First-principles data

According to LAK, CaNi5 in P6/mmm has a magnetization M of 0.44 Bohr magnetons per atom.
According to PBE, RbV2O5 in Pmmn (remark: doubtful: a reported test of magnetic order or of stability may not show what is said of it) has a magnetization M of 0.12 Bohr magnetons per atom.